Calculated properties

1. SiH2F(ads) → SiH2(ads) + F(ads) on the Ru(0001) surface: rev-vdW-DF2 (remark: this method missed its lab check) energy barrier for the surface reaction from the adsorbed initial state 1.44 eV
2. single Ru vacancy at the mixed Al/Ru-terminated Ru2Al3(110) surface (Os2Al3 type), bulk-terminated surface: RPBE + transition-state theory with r²SCAN vibrations (remark: the same calculation in r2SCAN missed its lab check on pure metals' adatoms; a lower path may exist; this ideal face wouldn't be stable in equilibrium; uses lower magnetic states in which it wasn't relaxed) log10 of the defect diffusion coefficient in cm²/s at 300 °C perpendicular to [-110] -22.5, base-10 logarithm of the surface mass-transport coefficient δD in cm³ s⁻¹ across [-110] at 100 °C, stoichiometric material -49.3, base-10 logarithm of the surface mass-transport coefficient δD in cm³ s⁻¹ across [-110] at 300 °C, stoichiometric material -35.1, base-10 logarithm of the surface mass-transport coefficient δD in cm³ s⁻¹ across [-110] at 400 °C, stoichiometric material -31.1
3. wurtzite indium nitride, Sn on the In site (SnIn): r2SCAN Bader charge on Sn for defect charge state q = +1 2.00 e
4. 2H-MoSe2 (P63/mmc), Na on Mo's site: r²SCAN+rVV10 distance between Na and its nearest neighbor Se in the +1 charge state 2.68 Å, Na displacement from the ideal lattice site, charge state +1 0.04 Å, distance between Na and its nearest neighbor Se in the 0 charge state 2.67 Å, Na displacement from the ideal lattice site, charge state 0 0.06 Å
5. α-quartz silica (P3221), O self-interstitial (O_i), charge +1, spin 1/2, about C1 symmetry, nucleus: Si with 4 O at 1.60 to 1.64 Å, 3.92 Å from the atom with the most spin: r²SCAN on HSE06 geometries net spin within the atom's Voronoi cell 0.000 electrons
6. a-Si3N4 with 4.3 NH2/nm² and 4.3 NH/nm², tetrakis(dimethylamido)hafnium adsorbed on a full inhibitor layer of butylamine (bound by BuNH2 → C4H11N*; 1.7 per nm²), less one molecule per cell,, 1.16 nm² surface unit cell, gas-phase pressure of 10 Pa: transition-state theory on ωB97M-V//r²SCAN+rVV10 (remark: not checked against measurements; one patch of a glass that a learned potential made; the slab has a lower form; with estimated vibrations) common logarithm of the fraction of sites occupied by the intact molecule at equilibrium at 250 °C, disregarding reactions -2.8
7. overall reaction 2 IrF6(g) + 15 AlH(CH3)2(g) → Ir2Al9(s) + 6 Al(CH3)F2(g) + 9 CH3(g) + 15 CH4(g): r²SCAN+rVV10//rev-vdW-DF2 (remark: this method missed its lab check, putting depositions too far uphill) ZPE-uncorrected reaction energy (electronic energies only) -38.06 eV, reaction free energy at 200 °C with each gas at 1 bar -42.77 eV, reaction free energy at 300 °C with each gas at 1 bar -43.92 eV, reaction free energy at 400 °C with each gas at 1 bar -45.01 eV
8. OH-terminated a-WO3 (4.1 OH/nm²) as a model for tungsten native oxide, reaction [C4H12NSi]H* + HfCl4 → [C4H12NSi]HfCl3* + HCl at a full inhibitor layer of bis(dimethylamino)dimethylsilane (bound by SiMe2(NMe2)2 + 2 H* → SiC4H13N* + C2H7N; 2.0 per nm²), 1.46 nm² periodic slab model: optB88-vdW//r²SCAN+rVV10 (remark: not checked against measurements; a product has no bond to the surface, and might desorb; one patch of a glass that a learned potential made; other bonds change too; the reference layer relaxed to a lower form) ΔE_rxn (separated reactants → separated products) 0.32 eV
9. W(110) (clean surface), C atom (bonded to H and 2 C, and to W of the surface) of intact adsorbed acetylacetone (enol), coverage 0.88 × 10¹⁴ cm⁻²: RPBE ΔSCF on r²SCAN+rVV10 geometries (remark: not checked against measurements) core-level C 1s binding-energy shift (relative to C bonded to H and 2 C in gaseous Hacac, after adding the adsorbate-free surface's work function) -1.26 eV
10. reaction HF + Si(GeH3)2(OSiH3)2 → SiF(GeH3)(OSiH3)2 + GeH4 in aqueous solution, 1 M in pure H2O, no dissociation, no explicit solvent waters: PBE0-D3(BJ)/SMD//B3LYP-D4 (remark: checked against only a few measurements; the continuum hydrates HF too weakly) Gibbs free energy of reaction at 25 °C -126.3 kJ mol⁻¹
11. OSG (SiCOH) with two methyl groups per three Si atoms (modeled as Si27C18O45H54), one NO molecule, most stable location in one simulation box, center-to-nearest-atom distance in undisturbed glass: 3.09 Å, shortest contact: O···H 2.63 Å: PBE0-D3(BJ) on r²SCAN+rVV10 geometries (remark: not checked against measurements; the glass is a bond-switching model; the search can miss sites where the gas takes an electron or reacts) insertion energy (from the gas phase, negative when bound) -0.26 eV
12. vapor-phase conversion of Al(C2H5)3 and CH3 into Al(C2H4)(C2H5)2 and CH4 by an abstraction mechanism: transition-state theory with Eckart tunneling on PW6B95-D3(BJ)//ωB97X-D3(BJ) log₁₀ of the second-order rate constant (cm³ molecule⁻¹ s⁻¹) in the infinite-pressure limit at 100 °C -16.8, log₁₀ of the second-order rate constant (cm³ molecule⁻¹ s⁻¹) in the infinite-pressure limit at 200 °C -16.1, log₁₀ of the second-order rate constant (cm³ molecule⁻¹ s⁻¹) in the infinite-pressure limit at 300 °C -15.6, log₁₀ of the second-order rate constant (cm³ molecule⁻¹ s⁻¹) in the infinite-pressure limit at 400 °C -15.1